Simulation summary

Formula	System	Method	Remark	Result
SiO2(101) (α-cristobalite, 4.9 single silanols/nm²)	band of the bend of OH bonded to Si (mixed with the Si-O stretch of OH bonded to Si; motion of the slab's own bonds; the higher in wavenumber of 2 such; 4 modes per cell) at the reacting site before the step O-SiMe3* + BCl3 → O-BCl2* + SiMe3Cl (earlier: SiMe3(NMe2) binds at O-H and loses NMe2 as HNMe2), 1.6 nm² per periodic cell	DFT (PBEsol)	not checked against measurements; rough, from few k-points	integrated IR absorption intensity per cell, summed over both in-plane polarisations 340 km/mol
β-Si3N4(0001) functionalized with NH2 at 6.0/nm² and NH at 6.0/nm²	band of the C-C stretch of CH bonded to two C and Ru (mixed with the bend of CH bonded to two C and Ru; 2 modes per cell) at the reacting site after the step N-H* + Ru(EtCp)(dmpd) → N-Ru(EtCp)* + Hdmpd (dmpd = 2,4-dimethylpentadienyl), 1.5 nm² per periodic cell	rev-vdW-DF2	not checked against measurements; the product may have lower forms	absolute IR intensity A per cell (E-field perpendicular to the surface) 0.3 km/mol
bare Ru(0001)	band of the bend of CH bonded to two C and Ru (the 6th highest in wavenumber of 6 such; 2 modes per cell) at the reacting site before the step C5H5* + H* → CpH (earlier: CpH dissociates at a bond to H), 1.0 nm² cell	DFT (PBEsol)	not checked against measurements	absolute IR intensity A per cell (E-field perpendicular to the surface) 11 km/mol
amorphous HfO2 with 6.7 OH per nm²	band of the antisymmetric Hf-O stretch of OH bonded to two Hf (mixed with the bend of OH bonded to two Hf; symmetric Hf-O stretch of OH bonded to two Hf; 2 modes per cell) at the reacting site after the step O-H* + O-HfCl3* → (O)2HfCl2* + HCl (earlier: HfCl4 binds at O-H and loses Cl as HCl), 1.2 nm² cell	r2SCAN+rVV10	not checked against measurements; one small patch, and a learned potential made the glass; the product may have lower forms; less sure, as it couples to atoms that were held	absolute IR intensity A per cell (E-field perpendicular to the surface) 9.2 km/mol
clean Ir(111)	band of the symmetric Pt-C stretch of CH3 bonded to Pt (one mode per cell) at the reacting site after the step Pt(MeCp)Me3 → Pt(MeCp)Me2* + Me*, 1.0 nm² per periodic cell	r2SCAN+rVV10	not checked against measurements; other bonds also changed, which the equation doesn't show; the product may have lower forms	absolute IR intensity A per cell (E-field perpendicular to the surface) 0.1 km/mol
amorphous InGaZnO4 surface with 6.9 OH groups per nm²	band of the O-H stretch of hydrogen-bonded OH bonded to Ga and In (one mode per cell) at the reacting site before the step O-H* + O-SiH2(NHtBu)* → (O)2SiH2* + tBuNH2 (earlier: SiH2(NHtBu)2 binds at O-H and loses NHtBu as tBuNH2), 1.2 nm² per periodic cell	DFT (PBEsol)	not checked against measurements; one small patch, and a learned potential made the glass	absolute IR intensity A per cell (E-field perpendicular to the surface) 380 km/mol
clean Mo(110)	band of the C-H stretch of CH3 bonded to three Mo (one mode per cell) at the reacting site after the step GaMe3 → GaMe2* + Me*, 1.1 nm² per periodic cell	r2SCAN+rVV10	not checked against measurements; the product may have lower forms	absolute IR intensity A per cell (E-field perpendicular to the surface) 0.1 km/mol
H-passivated Si(111) surface with one H bonded to each top-layer Si	band of the scissor of CH2 bonded to C and N (mixed with the antisymmetric deformation of CH3 bonded to C; 2 modes per cell) at the reacting site after the step Si-H* + Hf(NEtMe)4 → Si-Hf(NEtMe)3* + HNEtMe, 1.2 nm² per periodic cell	r2SCAN+rVV10	not checked against measurements; the product may have lower forms	absolute IR intensity A per cell (E-field perpendicular to the surface) 1.1 km/mol